DFT results

Q: What does B3LYP-D4/C-PCM give for aqueous-phase scission of the yttrium–oxygen bond in YF₂(H₂O)-OY(OH)₂(H₂O) (a molecular model for Y₂O₃) by H₂O₂ (whose oxygen–oxygen bond stays intact) (3 additional explicit water molecules, 1 M etchant, pathway in which the metal first binds the incoming group) (remark: this method missed its lab check; the metal has fewer neighbors than in many solids, so may react far more easily than its film; the metal may hold too few waters; ωB97M-V's barriers on metals are below measured ones; forms with a further bridge, which can be much lower, were left out)?
A: The Gibbs free energy increase at 25 °C between the two points that define the ωB97M-V barrier is 39.1 kJ/mol.

Task: estimate the r²SCAN on r²SCAN+rVV10 geometries result for an F atom (in F5W; bonded to W, and to 2 La of the surface) of the adsorbed product of the step O-H* + WF6 → O-WF5* + HF on hydroxylated hexagonal La2O3(0001), with 10.0 OH per nm² (coverage 0.83 per nm²) (remark: one of several forms of this termination; the surface is metastable, as it has a lower form; the product may have lower forms).
Answer: Bader atomic charge q(F) in the electronic ground state -0.76 e

Q: What does r²SCAN+rVV10 give for HNMe2 adsorbed on Pt(111), with a quarter layer of O in fcc hollows (2×2) (0.94 intact molecules per nm²)?
A: The surface deformation energy is 0.17 eV, the adsorbate strain energy (distortion/interaction analysis) is 0.07 eV, the interaction term of the adsorption energy, with adsorbate and surface in their deformed geometries is -1.82 eV and the nonlocal dispersion contribution to the adsorption energy is -0.44 eV.

Task: estimate the HSE06 on r²SCAN geometries result for an O atom (bonded to 4 In; 3.61 Å from the defect) at an O vacancy (charge +2; the missing O was bonded to 4 In; nearest metals In at 2.1 Å, In at 2.4 Å, In at 2.6 Å, In at 3.1 Å and In at 3.1 Å) in a-InZnO (In:Zn = 5:1) (remark: such values missed their lab check; a learned potential made the glass).
Answer: nuclear quadrupole coupling constant C_Q of ¹⁷O -3.01 MHz

Task: estimate the r²SCAN result for Ga on an interstitial site at the Shockley partial with a 90° angle between Burgers vector and dislocation line in Si (Fd3̄m) (Burgers vector 1/6⟨112⟩, line along ⟨110⟩, glide plane (111), core structure: glide set, with the single-period reconstruction, one defect per 15.4 Å of line).
Answer: shortest interatomic distance to Ga at the core in charge state 0 2.37 Å, Löwdin charge on Ga at the dislocation core in charge state 0 -0.07 e, m_Hirshfeld(Ga) at the dislocation core, q = 0 0.08 μ_B, separation between the most favourable binding site and the centre of the dislocation core in charge state 0 0.9 Å and percentage excess in Voronoi volume, in the pristine core, at its preferred site in charge state 0 0.7 %

Task: estimate the r²SCAN-D4//ωB97X-D3(BJ) result for the gas-phase dissociative ionization e⁻ + MnCp(C2Me2)(CO) → Mn(C2Me2)(CO) + Cp⁺ + 2 e⁻ (C2Me2: 2-butyne) (remark: not checked against measurements; a ground state's spin is unsure).
Answer: thermochemical reaction threshold ΔE(0 K) 11.64 eV

Q: What does PBEsol give for Gd,Si-codoped polar orthorhombic (Pca2_1) HfO₂ with Gd on 12.5% and Si on 6.25% of the cation sites and compensating vacancies on 3.12% of the O sites (fully relaxed, one Hf₂₆Gd₄Si₂O₆₂ SQS, uniform shift-across (SA) switching path through Pbcm, O passing through the cation planes) (remark: not checked against measurements; the polar phase is strongly distorted)?
A: The activation barrier for ferroelectric switching is 184.4 meV per formula unit, the energy difference between the reversed and initial states at fixed dopant positions is 29.2 meV per formula unit and the ½ΔP on switching, c-axis component is 75.5 μC/cm2.

Q: What does r²SCAN give for an O atom (bonded to 3 Ga; 3.46 Å from the defect) at interstitial H (charge +1; as a hydroxyl; nearest metals Ga at 2.5 Å, Ga at 2.6 Å, In at 2.8 Å, Ga at 2.8 Å and In at 2.9 Å) in a-InGaO (In:Ga = 1:5) (remark: such values missed their lab check; a learned potential made the glass)?
A: The nuclear quadrupole coupling constant C_Q of ¹⁷O is 4.14 MHz and the ηQ is 0.89.

Task: estimate the rev-vdW-DF2 result for SiHCl₃ adsorbed on Si-terminated NbSi₂(101̄2) precovered with 6.5 Br per nm² (slab area 1.53 × 10⁻¹⁴ cm² per cell) (remark: this method missed its lab check on clean surfaces; the surface itself rearranges; an adsorbed state may be short-lived).
Answer: coverage-induced change in adsorption energy from the clean surface (positive if weaker) 0.06 eV

Q: What does ωB97X-D3(BJ) give for an intermediate in the insertion reaction RuCl₂(CO)₃ + SiCl₂ → Ru(SiCl₃)Cl(CO)₃ in the gas phase (on the singlet surface, new bonds made with the old ones still present)?
A: The entropy with respect to the infinitely separated reactants (298 K, 1 bar) is -183.9 J/(mol K) and the Σq_Hirshfeld (atoms of reactant 1) is -0.04 e.

Task: estimate the TASK result for interstitial hydrogen near the SiO₂/Si(001) heterointerface (0.5 Å deep in the Si from interface 1, bonds to 1 O at charge +1 vs. 1 Si at charge -1) (remark: one site in one model; shallow levels aren't counted; its depth differs with its charge).
Answer: stable charge state at the Si VBM 1 e and equilibrium charge state at EF = EC in Si -1 e

Task: estimate the detailed balance with unit sticking on optB88-vdW//rev-vdW-DF2 result for Cu(hfac)(cod) adsorbed on Al/Cu-terminated η2-CuAl(001) (axes b < c < a) (cod: 1,5-cyclooctadiene, hfac: hexafluoroacetylacetonate) (remark: the same calculation in rev-vdW-DF2 missed its lab check on binding energies; an adsorbed state has a lower form, perhaps behind a barrier; some starts fell apart, so it may be short-lived).
Answer: log10 of the thermal desorption rate constant k_des in s⁻¹ at 200 °C -18.6, log10 of the thermal desorption rate constant k_des in s⁻¹ at 300 °C -11.9 and log10 of the thermal desorption rate constant k_des in s⁻¹ at 400 °C -7.3